When TaCuGe in P4/nmm is calculated with r²SCAN+SOC, the volume is 14.6 Å³ per atom.
We ran GGA-PBEsol on Hg$_{5}$ZnS$_{2}$Te$_{4}$ in P3m1 (keeping the Cd$_{5}$ZnS$_{2}$Te$_{4}$ lattice) and found that its minimum optical phonon frequency ω$_{min}$ at the Γ point (imaginary modes negative) is 12.63 cm^-1.
When rhombohedral antimony telluride in R-3m (uniaxial strain ε = -1.6% along [1-100]) is calculated with r²SCAN+rVV10, the strain-induced change in total energy is 1.554 meV per atom and the uniaxial stress (tension positive) is -0.918 GPa.
When Ga$_{4}$NAs$_{2}$Sb in I-4 is calculated with PET-MAD-S 1.6 (machine-learned potential), the bulk modulus B$_{0}$ is 75 GPa.